First-principles data

SrCaSi4 (space group I-4m2) was studied in DFT-r2SCAN, where its mean Bader charge (Sr) equals 1.32 e, its mean Bader charge (Ca) equals 1.38 e and its mean Bader charge (Si) equals -0.68 e.
Within r²SCAN+rVV10, C11H16Cu3N6OS3 (space group P-1) is found to have a density of 2.02 g/cm³.